Simulation summary

the C11b MoSi2(110) / 11 atomic planes of Ta-terminated rock-salt TaN(111) / C11b MoSi2(110) junction (listed from the bottom up, matched at 3:7:3 surface cells, strained by up to 3.3%, each crystal's close-packed rows turned from the last one's by 19° then 19°) was studied in DFT (r2SCAN) (remark: an idealized interface; a lower structure may exist), where its interlayer distance between TaN and the upper MoSi₂ equals 2.33 Å, its nearest-neighbor N-Si distance (shortest) across the upper TaN/MoSi₂ interface equals 3.67 Å, its nearest-neighbor N-Mo distance (shortest) across the upper TaN/MoSi₂ interface equals 3.76 Å, its nearest-neighbor Ta-Si distance (shortest) across the upper TaN/MoSi₂ interface equals 2.48 Å and its nearest-neighbor Ta-Mo distance (shortest) across the upper TaN/MoSi₂ interface equals 2.65 Å.

an unsupported 6-cation-layer HfO₂ (100) slab cleaved from the antipolar Pbca phase (10.0 x 5.2 x 5.0 Å reference cell for hkl, uncovered surfaces) was studied in r2SCAN+rVV10 (remark: not checked against measurements), where its longitudinal surface stress along the 5.04 Å edge of the surface cell (negative if compressive) equals -2.30 N/m, its surface stress τ transverse to the 5.04 Å unit-cell edge (τ > 0 tensile) equals 0.79 N/m and its absolute shear surface stress along the 5.04 Å lattice vector equals 0.00 N/m.

Within RPBE + dilute-defect thermodynamics, interstitial Rh (Rhᵢ) in Rh₂Si in Pnma (remark: not checked against measurements; a host atom left its site as it relaxed; may depend on the cell's size) is found to have an effective defect formation energy in the stoichiometric compound at low temperature of 4.03 eV.

The reaction O-H* + RuO4 → O-RuO3(OH)* at a full inhibitor layer of 1,2,4-triazole (bound by triazole + OH* → C2H2N3* + H2O; 3.4 per nm²), less one molecule per cell, on amorphous SiO₂ surface bearing 4.1 OH groups per nm² (surface cell area 1.45 nm²) was studied in HSE06-D3(BJ)//r2SCAN+rVV10 (remark: not checked against measurements; its electronic state is in doubt; one patch of a glass that a learned potential made; the slab has a lower form), where its reaction energy to the adsorbed products, relative to the separated reactants equals 0.85 eV.